First-principles data

1. antipolar o-HfO2 (Pbca), clamped to the polar phase's (001) plane at -2% biaxial strain, in its own lowest orientation: r²SCAN (remark: not checked against measurements) total energy difference with respect to the Pca2_1 ferroelectric film -45.3 meV per formula unit